First-principles data

crystal, space group, method, remark, formation energy [eV atom⁻¹]
Sr2ZrHfO6, P21/c, MS1, doubtful: it includes the strain energy of another functional's geometry, -3.49
trigonal Mo3Sn2S3Se7, P3m1, MS0, doubtful: it includes the strain energy of another functional's geometry, -0.26